crystal & functional & remark & adsorbate Rh–H bond length [Å] \\
\hline
RhHF5 adsorbed on Al/Rh-terminated RhAl(110) & rev-vdW-DF2 & the surface itself rearranges; some starts fell apart, so it may be short-lived & 1.75 \\